Computed values

5-layer WSe2 stacked as AbA BcB CaC AcA CaC (anion sites upper case, cation sites lower case), anion positions in capital letters, lowest atomic plane first by rev-vdW-DF2 (remark: not checked against measurements; sensitive to the choice of valence shells) -> interlayer binding energy (per interface) 22.80 meV/Å²
4-layer stack of BN in Ab Bc Ab Ba stacking, anion positions in capital letters, lowest atomic plane first by rev-vdW-DF2 (remark: not checked against measurements; this method probably binds layers somewhat too strongly) -> interlayer binding energy (per interface) 21.10 meV/Å²
4-layer stack of H-MoTe2 in AbA BcB CaC AcA stacking, anion positions in capital letters, lowest atomic plane first by optB86b-vdW (remark: not checked against measurements; sensitive to the choice of valence shells) -> interlayer binding energy (per interface) 25.31 meV/Å²
a 6-layer stack of MoS2 in AbA BcB AbA BcB CaC AbA stacking, sites lettered from the bottom, anions in capitals by optB86b-vdW (remark: not checked against measurements; this method probably binds layers somewhat too strongly) -> interlayer binding energy (per interface) 25.23 meV/Å²
two-layer WSSe stack with atomic planes Se, W, S, S, W, Se from bottom to top, under interlayer sliding from AbA BcB into AbA CaC stacking, biaxial strain of -4%, stacking sequence read from the bottom up, capital letters denote anions by rev-vdW-DF2 (remark: not checked against measurements; sensitive to the choice of valence shells) -> interlayer binding energy 23.08 meV/Å², sliding barrier 14.36 meV per unit cell, sliding barrier per area 1.721 meV/Å², peak interlayer shear stress 486 MPa
3-layer stack of α-In2Se3-type Ga2Se3 (fourfold side down) in AbBcA BcCaB CaAbC stacking, anion positions in capital letters, lowest atomic plane first by optB86b-vdW (remark: not checked against measurements; rough, as the gap is nearly or fully closed; sensitive to the choice of valence shells) -> interlayer binding energy (per interface) 20.89 meV/Å²
a bilayer of α-In2Se3-type In2Te3 (fourfold side down) sliding from AbBcA BaAcB to AbBcA CbBaC stacking, sites lettered from the bottom, anions in capitals by DFT-LDA (remark: not checked against measurements; rough, as the gap is nearly or fully closed; a layer's own planes slip at some shifts, so it may keep its form only by symmetry; the LDA lacks long-range dispersion) -> interlayer binding energy (in AbBcA CbBaC stacking) 12.98 meV/Å²
parallel bilayer of CdI2-type ZnBr2 on ZrS2 sliding from AbC AbC to AbC BcA stacking, stacking listed bottom to top, anions in uppercase, layers strained to a common in-plane lattice constant by optB86b-vdW (remark: not checked against measurements; sensitive to the choice of valence shells) -> interlayer binding energy (in AbC AbC stacking) 19.29 meV/Å², sliding barrier (out of AbC AbC stacking) 18.07 meV per unit cell, sliding barrier per area (out of AbC AbC stacking) 1.537 meV/Å², sliding barrier (out of AbC BcA stacking) 6.15 meV per unit cell, peak interlayer shear stress (out of AbC AbC stacking) 314 MPa